Simulation summary

crystal & case & functional & remark & ¹⁷O NMR quadrupolar coupling parameter C_Q [MHz] \\
\hline
amorphous InGaZnO$_4$ & O atom (bonded to 2 Ga and 1 Zn at 1.85 to 1.93 Å), pristine structure from quench run 4 & LAK on r2SCAN geometries & such values missed their lab check; a learned potential made the glass & 2.95 \\